Simulation summary

* Nb-Cu compound NbCu₂ (space group P6₃/mmc), (101̄0) slab, 12.5 Å film: r2SCAN+SOC density of states within about 0.2 eV of the Fermi level 1.034 states/eV per atom
* V-Cr compound V₅Cr (space group Cmmm), (100) slab, 8.3 Å film: DFT (LDA) (remark: doubtful: it includes the strain energy of another functional's geometry) surface energy 2.91 J/m²
* cerium nickel boride (CeNi₄B) (space group P6/mmm), neutral Ni vacancy defect (6-fold site), 36-atom cell: DFT-r2SCAN (remark: doubtful) density of states within about 0.4 eV of the Fermi level 1.264 states/eV per atom
* Zn₆S₅Se(100) surface (space group C2), 17.2 Å film: DFT-HSE06 ionization potential 6.60 eV